We ran HSE06 ΔSCF on an As atom (bonded to 1 Al at 2.43 Å, 1 Ga at 2.43 Å and 1 In at 2.61 Å; 1.0 Å into the In0.5Ga0.5As from the interface) in a stack of Al2O3/As-terminated In0.5Ga0.5As(001) (remark: atoms' shifts narrowly missed their lab check; one small model of the interface; the alloy is an ordered stand-in) and found that its core-level As 3d binding-energy shift (relative to the mean line inside the In0.5Ga0.5As) is -0.68 eV. When the transfer of one O atom from adsorbed CH3C(O)2CHC(CH3)O to the Mo(111) surface to leave adsorbed acetylacetonate (acac: acetylacetonate) is calculated with rev-vdW-DF2, the C-O distance in the transition state (breaking bond) is 1.89 Å, the magnitude of the transition state's imaginary frequency (rigid slab) is 254 cm-1, the net Bader charge on the adsorbate in the transition state is -2.24 e and the zero-point correction to the forward barrier is -0.06 eV. When CH3C* → CH2C* + H* on the Al-terminated θ-CuAl2(001) surface is calculated with harmonic transition-state theory on optB88-vdW//rev-vdW-DF2 (remark: the same calculation in rev-vdW-DF2 missed its lab check on barriers; the surface itself rearranges), the log10 of the forward rate constant in s⁻¹ (200 °C) is 0.8, the log10 of the forward rate constant in s⁻¹ (300 °C) is 2.9, the log10 of the forward rate constant in s⁻¹ (400 °C) is 4.4 and the log10 of the backward rate constant in s⁻¹ (300 °C, per site at unit coverages) is 7.7. We ran RPBE on r²SCAN geometries on Fe substituting for Al at the (110) antiphase boundary in IrAl (space group Pm-3m) (fault vector 1/2[1-11], slid laterally off the ideal configuration) (remark: not checked against measurements) and found that its segregation energy (on the site nearest the fault plane, negative if bound) is 0.123 eV and its segregation energy (on the lowest site near the fault, negative if bound) is 0.040 eV. When the reaction N-MoCl4* + N2H4 → N-MoCl3(NHNH2)* + HCl (co-reactant's ligand exchange; following N-H* + MoCl5 → N-MoCl4* + HCl; the grafted Mo is bonded to one N of the surface; one surface proton has also moved) on β-Si3N4(0001) with 6.0 NH2 and 6.0 NH per nm² (1.50 nm² cell) is calculated with rev-vdW-DF2//r²SCAN+rVV10 (remark: r2SCAN+rVV10 missed its lab check on barriers; a lower path may exist; the saddle may be that of another motion), the activation barrier (from the adsorbed state) is 1.10 eV, the transition-state energy (relative to the separated reactants) is 0.18 eV, the reverse barrier (from an intermediate) is 0.71 eV and the overall barrier (largest rise from any state to a later one, desorption included) is 1.44 eV. We ran ωB97M-V/C-PCM//B3LYP-D4 on the aqueous cleavage of the Ge-O bond of GeF3-OGe(OH)3 (a cluster model of GeO2) by HF2⁻ (3 further explicit waters, etchant at 1 mol/L, associative path) (remark: this method missed its lab check) and found that its Gibbs energy barrier at 25 °C (largest rise from the reactants or any minimum reached first, even off the path) is 38.3 kJ/mol and its log10 of the Eyring rate per bond in s⁻¹ (25 °C, 1 mol/L of etchant) is 6.1. We ran ωB97M-V//ωB97X-D3(BJ) on the reaction SiCl(NH3)(g) + e⁻ → Si(NH3)⁻(g, weakly bound fragment complex) + Cl(g) (remark: not checked against measurements) and found that its thermochemical threshold energy at 0 K is 3.83 eV. When gas-phase dissociative attachment (e + CF3SO3H → CF3⁻ + SO2(OH)) (parent molecule: trifluoromethanesulfonic acid) is calculated with CCSD(T)//ωB97X-D3(BJ) (remark: not checked against measurements), the thermochemical threshold energy at 0 K is 1.19 eV.